rev-vdW-DF2 on r2SCAN+rVV10 geometries predicts that the reaction Ge-O + H2 → Ge-H + H-O of one molecule with one Ge-O bond in GeO2 glass (mean over 3 typical bonds) (remark: the same calculation in r2SCAN+rVV10 missed its lab check on reaction energies; a learned potential made the glass; reducing the cations instead may be far more favourable) has a product-state energy with the free molecule plus empty glass as the zero of energy (negative = more stable) of 0.43 eV.
PBEsol on r2SCAN geometries predicts that a Ru interstitial in Ti2AlC (P63/mmc) (remark: not checked against measurements) has a heat of solution of Ru from bulk ruthenium of 0.72 eV.
HSE06 on r2SCAN geometries predicts that an H that isn't a hydroxyl's at an O vacancy holding one H (charge 0; with one electron trapped on metals) in Ga2O3 in the amorphous phase (remark: not checked against measurements; a learned potential made the glass; such forms are almost never the stable ones; some sites may ionize in a larger cell) has an isotropic ¹H hyperfine coupling (mean over the 3 sites where it's bonded to 3 Ga) of 86 MHz.
DD-PBE0 on HSE06 geometries gives F on O's site next to a vacancy of Al in alpha-Al2O3 (R-3c) (charge 0, spin 1, about C1 symmetry, nucleus: Al with 6 O at 1.82 to 1.99 Å, 1.93 Å from the atom with the most spin) a ²⁷Al CQ of 3.23 MHz and a net spin within the atom's Voronoi cell of -0.007 electrons.
r2SCAN+rVV10 predicts that single Fe atom on freestanding monolayer 1H-WSe2 with a V_W defect (remark: not checked against measurements; the atom falls into the opening, which then holds it; leaving the opening costs more) has an Ea for penetration of the sheet from above, from the landing site of 0.00 eV and an activation energy for passing through the sheet from below, starting from the landing site of 0.00 eV.
HSE06 on r2SCAN geometries gives an O atom (bonded to 1 In, 1 Ga and 1 Zn; 1.81 Å from the defect) at interstitial H (charge -1; as a hydroxyl; nearest metals Ga at 2.6 Å, Zn at 2.6 Å, Zn at 2.7 Å, In at 3.0 Å and Ga at 3.2 Å) in InGaZnO4 in the amorphous phase (remark: such values missed their lab check; a learned potential made the glass; it may ionize in a larger cell; metals trap two of the electrons, and in HSE06 such forms are almost never as stable as charge +1; includes a lasting rearrangement of the glass) a ¹⁷O C_Q of 4.22 MHz.
transition-state theory on r2SCAN+rVV10 predicts that the reaction O-H* + Ru(EtCp)2 → O-Ru(EtCp)* + EtCpH (Ru(EtCp)2 = bis(ethylcyclopentadienyl)ruthenium) at a full inhibitor layer of (dimethylamino)trimethylsilane (bound by SiMe3(NMe2) + H* → SiC3H9* + C2H7N; 2.5 per nm²), less one molecule per cell, on model Ru native oxide: disordered RuO2 overlayer on Ru(0001), 3.8 OH per nm² (1.57 nm² cell, gas at 10 Pa) (remark: not checked against measurements; an unconfirmed saddle; its electronic state is in doubt; one patch of a glass that a learned potential made; with estimated vibrations) has a base-10 logarithm of the Arrhenius A factor for reaction from the adsorbed precursor state in s⁻¹ at 250 °C of 12.6 and a log10 k_fwd (k_fwd in s⁻¹, adsorbed reactant) at 250 °C of -11.5.
r2SCAN-D4//ωB97X-D3(BJ) predicts that the gas-phase ion-pair formation e⁻ + IrCp(CO)(NMe3) → IrCp(NMe3)⁻ (rearranged) + CO⁺ + e⁻ (remark: not checked against measurements) has a minimum energy thermochemically required for the reaction at 0 K of 16.68 eV.
DFT-r2SCAN predicts that an extra Rh atom in amorphous SiO2 (charge +2, Fermi level at mid-gap, mean over cells' lowest sites) (remark: not checked against measurements; a learned potential made the glass) has a heat of solution relative to bulk Rh of 6.13 eV and an E_sol vs. isolated Rh atom of 0.72 eV.
DFT-r2SCAN gives an O atom (bonded to 2 In and 2 Zn; 3.66 Å from the defect) at interstitial H (charge -1; as H on metal; nearest metals Zn at 1.7 Å, In at 1.9 Å, In at 3.0 Å, In at 3.3 Å and Ga at 3.4 Å) in amorphous In-Ga-Zn oxide (In:Ga:Zn = 3:1:1) (remark: such values missed their lab check; a learned potential made the glass; usually not the lowest form at this charge) a ¹⁷O C_Q of -3.06 MHz and an asymmetry parameter η of the electric field gradient tensor of 0.78.
rev-vdW-DF2 gives As-substituted Cu(110) (one host atom replaced in the top layer) a height of As relative to the top atomic plane of the clean surface of 0.19 Å, an As off-centering distance of 0.19 Å, a nearest-neighbor As–Cu distance of 2.56 Å, a net Bader charge of As of -0.27 e and a maximal displacement magnitude among host atoms of 0.04 Å.
r2SCAN on HSE06 geometries predicts that C on Si's site next to C on Si's site in β-Si3N4 (P63/m) (charge -1, spin 1/2, about C1 symmetry, nucleus: C with 3 N at 1.45 to 1.47 Å, part of the defect and with the most spin) (remark: this charge is never the stable one) has a net spin within the atom's Voronoi cell of 0.654 electrons.
binary-encounter-Bethe (BEB) theory on Hartree-Fock orbitals with an ωB97M-V threshold gives gaseous AlCl(OEt) (name: chloro(ethoxo)aluminium) (remark: not checked against measurements) a total ionisation cross section σ_ion for 70 eV electrons of 12.6 Å², a total ionisation cross section σ_ion for 100 eV electrons of 12.2 Å², a total ionisation cross section σ_ion for 200 eV electrons of 9.61 Å², a total ionisation cross section σ_ion for 500 eV electrons of 5.61 Å² and a total ionisation cross section σ_ion for 1000 eV electrons of 3.39 Å².
DFT (LDA) predicts that a single MoS2 layer (BcB) between a lower WS2 layer (AbA) and an upper WS2 layer (CaC) (sites lettered from the bottom, anions in capitals, strained to a common lattice) (remark: not checked against measurements) has a lattice constant of 3.127 Å, an electrostatic potential of the top vacuum region relative to the bottom one of -163.7 mV and an OOP 2D polarization (positive when pointing up) of -1.449 pC/m.
transition-state theory on rev-vdW-DF2//r2SCAN+rVV10 predicts that the reaction Ru(tmm)(CO)3 → Ru(tmm)(CO)2* + CO* (Ru(tmm)(CO)3 = tricarbonyl(trimethylenemethane)ruthenium) at a full inhibitor layer of iodoethane (bound by EtI → C2H4* + I* + ½ H2; 2.5 per nm²) on clean Ru(0001) surface (1.57 nm² cell, gas at 10 Pa) (remark: not checked against measurements; from a constrained structure, not a true saddle; the inhibitors move aside, over an unknown barrier; the top may be a constrained point on the way into the layer; with estimated vibrations) has an Ea(from adsorbed state, 250 °C) in the Arrhenius rate law of 1.18 eV, a log10 k_fwd (k_fwd in s⁻¹, adsorbed reactant) at 250 °C of 1.4, a common logarithm of the rate coefficient for the reverse process (per second) at 250 °C of -3.3 and a log10 of the reactive sticking probability at 250 °C of -12.0.
r2SCAN+rVV10 predicts that NH3 adsorbed on Si(111) with monolayer CH3 termination of the top Si atoms (coverage 0.87 per nm², intact) has a deformation energy of the substrate of 0.00 eV, a molecular deformation energy on adsorption of 0.00 eV, a ΔE_int of the deformed adsorbate and slab of -0.13 eV, a non-local dispersion part of the adsorption energy of -0.07 eV, a zero-point vibrational energy difference upon adsorption of 0.03 eV and a maximum harmonic frequency of the adsorbate of 3587 cm^-1.
ωB97X-D3(BJ) gives gaseous AlMe2(NCO) (name: (isocyanato)dimethylaluminium) a Hirshfeld charge on Al of 0.67 e, a net charge on each methyl ligand from Hirshfeld population analysis of -0.17 e and a Hirshfeld charge on the isocyanato ligand of -0.32 e.
PBEsol on r2SCAN geometries predicts that vacancy-mediated migration of Ta in dititanium nitride (P42/mnm) (on Ti's site, paired with a vacancy of Ti) (remark: the same calculation in r2SCAN missed its lab check) has an activation energy of diffusion at a fixed vacancy concentration of 2.90 eV.
scalar-relativistic r2SCAN predicts that an isolated Hf⁰–W⁰ atom pair (lowest electronic state found, spin-unrestricted) has a mean-square total spin ⟨S²⟩ at a distance of 1.5 Å of 0.00, a mean-square total spin ⟨S²⟩ at a distance of 1.6 Å of 2.01, a mean-square total spin ⟨S²⟩ at a distance of 1.8 Å of 2.02, a mean-square total spin ⟨S²⟩ at a distance of 2 Å of 2.42 and a mean-square total spin ⟨S²⟩ at a distance of 2.2 Å of 6.06.
B3LYP-D4/C-PCM with no outer waters predicts that [Cu(C3H6NO2)(H2O)](aq) (distorted T-shaped, singlet, ligand bound by 1 amine N and 1 carboxyl O; ligand, in any protonation state: L-alaninate) has a distance from the most positive H to its bonded O atom of 0.972 Å, a zero point energy EZP of 319.8 kJ/mol and a copper coordination number (CN) of 3.
HSE06 on r2SCAN+rVV10 geometries predicts that a freestanding (100)-oriented HfO2 thin film 6 cation layers thick, cut from the ferroelectric orthorhombic Pca2_1 phase (polar axis c, with 1 × (O added as a peroxide) on each face per 25 Å² cell) (remark: this method missed its lab check; the k-mesh can miss a band edge) has a depth of the bulk valence band maximum below the average of the two surface vacuum levels of 8.59 eV.
PBE0-D3(BJ)//ωB97X-D3(BJ) gives gaseous TaCl2I (name: dichloroiodotantalum) (remark: not checked against measurements; probably a little low, as the bonds to iodine come out too short) a vertical detachment energy (VDE) of the anion of 1.91 eV.
DFT-r2SCAN predicts that a Ga atom (neighbours O at 1.81, 1.83 and 1.87 Å; nearest metal Zn at 2.77 Å; 1.87 Å from the defect) with the most spin in its sphere at an O vacancy (charge +1; the missing O was bonded to 1 In, 1 Ga and 2 Zn; nearest metals Ga at 1.9 Å, Zn at 1.9 Å, In at 2.1 Å, Zn at 2.4 Å and In at 3.3 Å) in In-Ga-Zn oxide (amorphous, 1:1:2 metal atomic ratio) (remark: not checked against measurements; a learned potential made the glass; it may ionize in a larger cell; this method's Ga and In couplings were 30 to 70% too small in two measured radicals; the isotropic part lacks core polarization; this form is never the stable one in HSE06) has an isotropic component of the ⁶⁹Ga hyperfine coupling tensor of 1004 MHz, a smallest-magnitude ⁶⁹Ga A-tensor principal value of 950 MHz, a ⁶⁹Ga hyperfine coupling Ayy (intermediate-magnitude principal value) of 953 MHz and a ⁶⁹Ga hyperfine principal value (largest in magnitude) of 1110 MHz.
LAK on r2SCAN geometries predicts that an O atom (bonded to 1 In and 2 Ga; 3.56 Å from the defect) at an O vacancy holding one H (charge -1; as H on metal; the missing O was bonded to 1 In and 2 Ga; nearest metals Ga at 2.0 Å, In at 2.1 Å, Ga at 2.2 Å, Ga at 2.6 Å and Ga at 3.4 Å) in In-Ga-Zn oxide (amorphous, 2:3:1 metal atomic ratio) (remark: such values missed their lab check; a learned potential made the glass; it may ionize in a larger cell; metals trap two of the electrons, and in HSE06 such forms are almost never as stable as charge +1) has a ¹⁷O C_Q of 3.07 MHz.